{"compound": "NaH", "space_group": "Fm-3m", "system": "-2.4% uniaxial strain along [001]", "method": "PBE+D3(BJ)", "energy relative to the unstrained structure [meV atom⁻¹]": 1.309, "uniaxial stress σ (positive in tension) [GPa]": -1.327}
{"compound": "cubic SrTiO3", "space_group": "Pm-3m, #221", "system": "+1% [110] uniaxial strain", "method": "rigid-ion Morse (force field)", "energy relative to the unstrained structure [meV atom⁻¹]": 0.936, "uniaxial stress σ (positive in tension) [GPa]": 2.469}
{"compound": "Ge2AsP", "system": "freestanding sheet, biaxial in-plane strain ε = +4.5%", "method": "DFT (PBE)", "energy relative to the unstrained structure [meV atom⁻¹]": 33.90, "average in-plane stress (tensile positive) [N/m]": 3.248}
{"compound": "orthorhombic SiO2", "space_group": "Pna2_1, #33", "system": "-1.5% [001] uniaxial strain", "method": "Tersoff (force field)", "energy relative to the unstrained structure [meV atom⁻¹]": 1.010, "uniaxial stress σ (positive in tension) [GPa]": -1.361}
{"compound": "2H-WSe2", "system": "(0001)-plane biaxial strain: +2%", "method": "DFT-LDA", "energy relative to the unstrained structure [meV atom⁻¹]": 11.44, "mean in-plane normal stress in the tension-positive convention [GPa]": 4.565}
{"compound": "monoclinic GeSi3O8", "space_group": "C2/m, #12", "system": "(010)-plane biaxial strain: +2.25%", "method": "PET-MAD-S 1.6 (machine-learned potential)", "energy relative to the unstrained structure [meV atom⁻¹]": 11.27, "mean in-plane normal stress in the tension-positive convention [GPa]": 9.209}
{"compound": "trigonal Ga3AlP4", "space_group": "P3m1, #156", "system": "+1% [0001] uniaxial strain", "method": "MACE-MPA-0 (machine-learned potential)", "energy relative to the unstrained structure [meV atom⁻¹]": 1.095, "uniaxial stress σ (positive in tension) [GPa]": 1.663}
{"compound": "hexagonal Ba2Cu2PSb", "space_group": "P-6m2, #187", "system": "(0001)-plane biaxial strain: +2%", "method": "PET-OMat-S (machine-learned potential)", "energy relative to the unstrained structure [meV atom⁻¹]": 6.458, "mean in-plane normal stress in the tension-positive convention [GPa]": 1.891}
{"compound": "orthorhombic Fe4Co3Ni", "space_group": "Pmm2, #25", "system": "(010)-plane biaxial strain: -1%", "method": "EAM (force field)", "energy relative to the unstrained structure [meV atom⁻¹]": 2.261, "mean in-plane normal stress in the tension-positive convention [GPa]": -3.371}
{"compound": "rhombohedral Mg2SnGeO6", "space_group": "R3, #146", "system": "(11-20)-plane biaxial strain: -2%", "method": "PBE+D3(BJ)", "energy relative to the unstrained structure [meV atom⁻¹]": 8.373, "mean in-plane normal stress in the tension-positive convention [GPa]": -6.580}
{"compound": "thortveitite-type In2Ge2O7", "space_group": "C2/m, #12", "system": "-1.2% [001] uniaxial strain", "method": "MACE-MPA-0+D3(BJ) (machine-learned potential)", "energy relative to the unstrained structure [meV atom⁻¹]": 0.757, "uniaxial stress σ (positive in tension) [GPa]": -1.514}
{"compound": "rhombohedral Li2IrOsO6", "space_group": "R-3, #148", "system": "biaxially strained by -3% in the (0001) plane, cell otherwise fixed", "method": "SevenNet-0 (machine-learned potential)", "energy relative to the unstrained structure [meV atom⁻¹]": 16.80, "mean in-plane normal stress in the tension-positive convention [GPa]": -9.414}